DFT results

A surface O atom (bonded to 3 La, and to Si of the adsorbate; 0.5 Å above the adsorbate-free surface's top heavy atom) beside reacted SiH2I2 (split into H2ISi (on La and O) and I (on La)) on clean h-La$_2$O$_3$(0001) surface (coverage 0.83 × 10¹⁴ cm⁻²) was studied in r²SCAN+rVV10 (remark: other products may be lower), where its shortest bond length O-La equals 2.59 Å, its longest bond length O-La equals 2.68 Å and its bond length O-Si (to the adsorbate) equals 1.62 Å.